Simulation summary

formula & symmetry & system & method & remark & result \\
\hline
SnHfO$_4$ & Cmmm & [010], [001] shear strain component = +1.5% & PBE & - & strain energy 0.798 meV atom⁻¹; σ$_{shear}$ 1.340 GPa \\
ordered Ge$_{0.9}$Si$_{0.1}$ & R3m & +3% biaxial (10$\bar{1}$0) strain at constant perpendicular cell length & GFN1-xTB (tight binding) & - & strain energy 19.96 meV atom⁻¹; average in-plane normal stress (+ tensile, − compressive) 4.041 GPa \\
SnO & Pmn21 & +3.6% shear strain between [001] and [100] & PBE+D3 & doubtful: it relaxed to a cell whose proportions differ from the given one's by over 8% & strain energy 1.873 meV atom⁻¹; σ$_{shear}$ 0.818 GPa \\
In2PSb & P3m1 & +0.5% uniaxial strain along [0001] & SevenNet-l3i5 (machine-learned potential) & - & strain energy 0.165 meV atom⁻¹; σ$_{uniaxial}$ (tensile > 0) 0.331 GPa \\
ordered Ge$_{0.25}$Si$_{0.75}$ & P$\bar{6}$m2 & (11$\bar{2}$0) in-plane biaxial strain of -0.75% & PBEsol & - & strain energy 1.501 meV atom⁻¹; average in-plane normal stress (+ tensile, − compressive) -1.536 GPa \\
ordered W$_{0.5}$Mo$_{0.5}$Te$_2$ & - & 2D form, ε$_{biax}$ = +0.8% in plane & r2SCAN & - & strain energy 1.583 meV atom⁻¹; average in-plane stress (tensile positive) 0.854 N/m \\
GaAl$_5$P$_6$ & P31m & (0001) in-plane biaxial strain of +0.8% & r2SCAN+D3(BJ)-ATM & - & strain energy 1.686 meV atom⁻¹; average in-plane normal stress (+ tensile, − compressive) 1.639 GPa \\
CuPt-ordered GaAlAs2 & R3m & -1% biaxial strain in the (0001) plane & GFN1-xTB (tight binding) & - & strain energy 1.867 meV atom⁻¹; average in-plane normal stress (+ tensile, − compressive) -1.325 GPa \\
ordered Ge$_{0.25}$Si$_{0.75}$O$_2$ & C2/m & (100) in-plane biaxial strain of -3% & rigid-ion Morse (force field) & - & strain energy 30.52 meV atom⁻¹; average in-plane normal stress (+ tensile, − compressive) -19.37 GPa \\
CuSb$_4$AlTe$_8$ & C2/m & uniaxially strained by -1% along [010] & rev-vdW-DF2 & - & strain energy 0.403 meV atom⁻¹; σ$_{uniaxial}$ (tensile > 0) -0.469 GPa \\
Ti3CN2 & P-3m1 & +1.5% biaxial strain in the (0001) plane & GFN1-xTB (tight binding) & - & strain energy 5.811 meV atom⁻¹; average in-plane normal stress (+ tensile, − compressive) 6.199 GPa \\
antifluorite Li$_2$Se & Fm$\bar{3}$m & (110) in-plane biaxial strain of +0.5% & SevenNet-l3i5 (machine-learned potential) & - & strain energy 0.209 meV atom⁻¹; average in-plane normal stress (+ tensile, − compressive) 0.359 GPa \\
InZn$_2$AgSe$_4$ & Pm & (001) in-plane biaxial strain of -1.2% & PET-MAD-S 1.6 (machine-learned potential) & - & strain energy 1.851 meV atom⁻¹; average in-plane normal stress (+ tensile, − compressive) -0.977 GPa \\
SnGe$_4$Si & Imm2 & (001) in-plane biaxial strain of +2% & SevenNet-l3i5 (machine-learned potential) & - & strain energy 5.511 meV atom⁻¹; average in-plane normal stress (+ tensile, − compressive) 1.741 GPa \\
NiCoLa$_2$Se$_6$ & R$\bar{3}$ & [1$\bar{1}$00], [0001] shear strain component = +4.5% & SevenNet-l3i5 (machine-learned potential) & - & strain energy 1.917 meV atom⁻¹; σ$_{shear}$ 0.653 GPa \\
MoSe$_2$ & - & 2D form, ε$_{biax}$ = -1% in plane & revPBE & - & strain energy 2.573 meV atom⁻¹; average in-plane stress (tensile positive) -1.311 N/m \\
SnLiSr & P6$_3$/mmc & (0001) in-plane biaxial strain of +0.5% & MACE-MPA-0 (machine-learned potential) & - & strain energy 0.335 meV atom⁻¹; average in-plane normal stress (+ tensile, − compressive) 0.367 GPa \\
gray selenium (Se) & - & +2% uniaxial deformation along [0001], cell otherwise fixed & MACE-MPA-0+D3(BJ) (machine-learned potential) & doubtful: it relaxed to a cell whose proportions differ from the given one's by over 8% & strain energy 1.747 meV atom⁻¹; σ$_{uniaxial}$ (tensile > 0) 0.970 GPa \\
CaCN$_2$ & R$\bar{3}$m & [0001], [1$\bar{1}$00] shear strain component = +4.5% & PET-OMAD-S (machine-learned potential) & - & strain energy 0.663 meV atom⁻¹; σ$_{shear}$ 0.378 GPa \\
B20 CoSi & P213 & -4.5% biaxial strain in the (001) plane & PBEsol & - & strain energy 66.78 meV atom⁻¹; average in-plane normal stress (+ tensile, − compressive) -23.77 GPa \\
hcp Co & P6$_3$/mmc & +2% uniaxial deformation along [0001], cell otherwise fixed & EAM (force field) & - & strain energy 4.563 meV atom⁻¹; σ$_{uniaxial}$ (tensile > 0) 6.287 GPa \\
VMg$_4$N$_4$ & P$\bar{4}$3m & +2.4% biaxial (110) strain at constant perpendicular cell length & PET-OMat-S (machine-learned potential) & - & strain energy 12.89 meV atom⁻¹; average in-plane normal stress (+ tensile, − compressive) 6.574 GPa \\
Ni$_2$CoMn & Pmmm & uniaxially strained by -2.4% along [100] & MEAM (force field) & - & strain energy 4.643 meV atom⁻¹; σ$_{uniaxial}$ (tensile > 0) -5.684 GPa \\
Fe$_2$Mn & P$\bar{3}$m1 & (10$\bar{1}$0) in-plane biaxial strain of +1.5% & MEAM (force field) & - & strain energy 4.969 meV atom⁻¹; average in-plane normal stress (+ tensile, − compressive) 4.361 GPa \\